We ran r2SCAN+rVV10 on a surface Cu atom (bonded to 9 Cu, and to 2 C of the adsorbate; 0.2 Å above the adsorbate-free surface's top heavy atom) beside intact adsorbed (1,3-cyclohexadiene)(methylcyclopentadienyl)iridium on bare Cu(111) (coverage 0.67 per nm²) (remark: partly dissociated, with a bond stretched by over 18%) and found that its minimum Cu–Cu bond length is 2.52 Å, its maximum Cu–Cu bond length is 2.62 Å, its shortest surface–adsorbate Cu–C distance is 2.29 Å and its Cu-C bond length to adsorbate (max) is 2.36 Å.